DFT results

Q: What does r2SCAN with HSE06 band edges give for Sᵢ in ordered Cd₀.₅Zn₀.₅S (Pna2₁, #33)?
A: The number of unpaired electrons in the +2 charge state is 0.00, the number of unpaired electrons in the +1 charge state is 1, the number of unpaired electrons in the 0 charge state is 0.00 and the number of unpaired electrons in the -2 charge state is 0.00.

Q: What does r2SCAN+rVV10 with HSE06 band edges give for interstitial Cd in MgCdTe2 (Pmc21) (remark: further charges may be stable)?
A: The number of unpaired electrons in the +2 charge state is 0.00, the number of unpaired electrons in the +1 charge state is 1 and the number of unpaired electrons in the 0 charge state is 0.00.

Task: estimate the r2SCAN+rVV10 with HSE06 band edges result for V_Se in Janus SnSeS.
Answer: number of unpaired electrons in the +2 charge state 0.00, number of unpaired electrons in the +1 charge state 1 and number of unpaired electrons in the 0 charge state 0.00

Task: estimate the r2SCAN with HSE06 band edges result for C_O in Sr₂PO₃N (Pnma, #62) (8d: 0.23, 0.53, 0.33).
Answer: number of unpaired electrons in the +2 charge state 0.00, number of unpaired electrons in the +1 charge state 1, number of unpaired electrons in the 0 charge state 0.00, number of unpaired electrons in the -1 charge state 1 and number of unpaired electrons in the -2 charge state 0.00

Task: estimate the r2SCAN+rVV10 with HSE06 band edges result for Nb_Zr in Cu₂ZrTe₃ (copper zirconium telluride) (C2/m, #12).
Answer: number of unpaired electrons in the +1 charge state 0.00 and number of unpaired electrons in the 0 charge state 1

Q: What does r2SCAN with HSE06 band edges give for V_O in SrLu₂O₄ (strontium lutetium oxide) (Pnma, #62) (4c site (0.48, 0.25, 0.28)) (remark: further charges may be stable)?
A: The number of unpaired electrons in the +2 charge state is 0.00, the number of unpaired electrons in the +1 charge state is 1 and the number of unpaired electrons in the 0 charge state is 0.00.

Task: estimate the r2SCAN with HSE06 band edges result for V_Cd in ordered CdSiAs₀.₅P₁.₅ (C2, #5).
Answer: number of unpaired electrons in the +2 charge state 0.00, number of unpaired electrons in the 0 charge state 0.00, number of unpaired electrons in the -1 charge state 1 and number of unpaired electrons in the -2 charge state 0.00

Q: What does r2SCAN with HSE06 band edges give for interstitial K in K4Na2Si6O15 (C2/c) (remark: further charges may be stable)?
A: The number of unpaired electrons in the +1 charge state is 0.00 and the number of unpaired electrons in the 0 charge state is 1.